Calculated properties

* Sr3GeH2 (Cmcm, #63): HSE06 hybrid DFT calculated band gap 0.8 eV
* Sr2Rh3Ir (R-3m): HSE06 hybrid DFT calculated band gap 0.0 eV